crystal	method	m_h* (harmonic average over directions) [m_e]
cotunnite-type CaH2	r2SCAN meta-GGA	1.578